According to r2SCAN+D3, dhcp La has a magnetization M of 0.0 μB/atom.
At the B3LYP level, YbVO4 in I4_1/amd shows a magnetization M of 0.2 μB/atom.